First-principles data

| Crystal | Space group | Functional | Remark | Result | observed |
|---|---|---|---|---|---|
| Ba₃Zn₃Bi₄ | Cm, no. 8 | r2SCAN | - | formation energy -0.66 eV per atom | - |
| MnPd₄H | C222, no. 21 | r2SCAN | - | bulk modulus 160 GPa | - |
| Ta₇Si | Im-3m, no. 229 | r2SCAN | - | net magnetic moment 0.00 μB per atom | - |
| gallium(I) selenide (Ga₂Se) | P-3, no. 147 | r2SCAN+rVV10 | - | computed band gap 0.00 eV | - |
| Ag₂ScSbO₅ | P2₁/c, no. 14 | r2SCAN+rVV10 | - | volume 13.3 Å³ per atom | - |
| AgTiO₂ | P6₃/mmc, no. 194 | r2SCAN+U | - | formation energy -2.19 eV per atom | - |
| LaSc3Si3 | P-1 | r2SCAN | the magnetic order is undecided | largest atomic moment 0.17 μB; magnetisation 0.02 T; size of the spin polarisation at Fermi level 9 %; lead of parallel spins over the best other order 0.0 meV per magnetic atom | - |
| dipotassium oxide (K₂O) | Pnma, no. 62 | r2SCAN | - | formation energy -1.14 eV per atom | K2O (anti-fluorite, Fm-3m): formation enthalpy -86.4 kcal/mol, or -1.25 eV/atom (298 K) |